First-principles data

AuAgBr5 (C2/m) by EV93 => calculated band-gap energy 0.00 eV